With r2SCAN meta-GGA, we obtain for H4 Li3 Pt3 (space group P2/m) a net moment of 0.00 μB per atom. Calculations on Zr4RuOsSi4 (space group Cm) with r2SCAN meta-GGA yield a volume of 17.0 Å³ per atom. Calculations on Au2 Hf1 (space group I4/mmm) with r2SCAN meta-GGA yield an energy of formation of -0.60 eV per atom. Calculations on Ag1 Hg1 Rb1 S2 (space group Cmme) with HSE06 hybrid DFT yield a theoretical band gap of 2.07 eV. Calculations on S2 Se1 Sn3 (space group P2₁3) with r2SCAN meta-GGA yield an energy of formation of -0.44 eV per atom. With r2SCAN+rVV10, we obtain for C2 Nb1 O4 (space group Amm2) a volume of 15.5 Å³ per atom. With r2SCAN+rVV10, we obtain for Tl2SnI4 (space group Pbam) an energy of formation of -0.63 eV per atom. Calculations on Al2 Pd1 (space group Fm3̄m) with r2SCAN+rVV10 yield an energy of formation of -0.61 eV per atom. Calculations on ZrRu3B (space group Pm-3m) with r2SCAN meta-GGA yield a density of 9.74 g/cm³, an energy above competing phases of 8 meV/atom, a cohesive energy of 6.65 eV/atom and a states at Fermi level of 0.42 per eV per atom. With r2SCAN meta-GGA, we obtain for Ge1 Ni1 S1 (space group Pca2₁) a volume of 14.8 Å³ per atom. Calculations on Nb6Ni16Ge7 (space group Fm-3m) (element: Ni) with r2SCAN, with a core hole yield a mean Ni 2p3/2 binding energy with a core hole of 852.64 eV and a range of the Ni 2p3/2 binding energies over the sites of 0.06 eV. Calculations on ordered LiHg₀.₅Zn₀.₅ (space group Fm3̄m) with r2SCAN+rVV10 yield a share of sunlight that a flat surface absorbs of 17 %, a plasmonic quality −ε1/ε2 at 555 nm of 1.42, a reflectance at 555 nm of 80 %, a transmittance of daylight through a film 10 nm thick of 19 %, a contrast of the reflectance between polarisations at 555 nm of 0 points and a ratio of the second-greatest to the greatest of the three principal plasma energies of 1. Calculations on BaSn2Bi (space group P4/mmm) with r2SCAN meta-GGA yield a share of sunlight that a flat surface absorbs of 23 %, a plasmonic quality −ε1/ε2 at 532 nm of 1.48, a reflectance at 532 nm of 77 %, a transmittance of daylight through a film 10 nm thick of 25 % and a contrast of the reflectance between polarisations at 532 nm of 3 points. Calculations on Au2 H4 Li1 Ta3 (space group P4/mmm) with r2SCAN meta-GGA yield a theoretical band gap of 0.00 eV. Calculations on Al3 Ba1 Li1 (space group I4mm) with DFT (PBEsol) yield an energy of formation of -0.15 eV per atom. With G0W0 with spin-orbit coupling, we obtain for RbIBr₂ (rubidium dibromoiodide) (space group Pnma) a theoretical band gap of 3.92 eV. Calculations on anti-CdI2-type silver(I) oxide with r2SCAN meta-GGA (remark: the magnetic order is undecided) yield a largest atomic moment of 0.24 μB, a magnetisation of 0.09 T, a size of the spin polarisation at Fermi level of 44 % and a lead of parallel spins over the best other order of 1 meV per magnetic atom. With r2SCAN meta-GGA, we obtain for Zr3InC (space group Pm-3m) a mean absorption of a small sphere in water from 700 to 1350 nm of 4.8 μm² per μm³ and a mean absorption of a small sphere in water from 400 to 700 nm of 7.8 μm² per μm³. Calculations on C1 Pb2 Sc2 Y2 (space group I4/mmm) with r2SCAN with spin-orbit coupling yield an inversion energy by r2SCAN (negative if inverted) of -0.29 eV. With vdW-DF3-opt2, we obtain for Ir1 O4 Tl1 (space group P2/m) a density of 10.03 g/cm³, an energy above competing phases of 152 meV/atom and a states at Fermi level of 0.45 per eV per atom. With HSE06+D3, we obtain for As1 I1 Sn1 (space group R3m) a volume of 32.3 Å³ per atom. Calculations on LiMgPt2Sb2 (space group R3m) with r2SCAN meta-GGA yield an energy of formation of -0.72 eV per atom. Calculations on ThB2 (space group P6/mmm) with phonons alone in PBEsol, at 300 K yield a mean free path of electrons at 300 K of 13.0 nm. Calculations on Fe3Sn2Ge (space group P6/mmm) with phonons alone in PBEsol, with the spins held in order, at 300 K yield a phonon-limited resistivity at 300 K of 22.24 μΩ cm and a phonon-limited mean free path of electrons at 300 K of 6.8 nm.